Simulation summary

formula  space group  case  functional  remark  equilibrium activation energy for diffusion by the Ti vacancy mechanism, relative to its most stable site (Ti-rich limit) [eV]  activation energy for Ti-vacancy-mediated diffusion at equilibrium under B-rich conditions, referenced to the most stable site [eV]
TiB2  P6/mmm  dissolved Rh, rich limits set by the pure elements or spontaneous vacancies, ignoring other compounds  r2SCAN  this method missed its lab check; may not be converged with the cell's size; this route is in doubt  10.54  6.62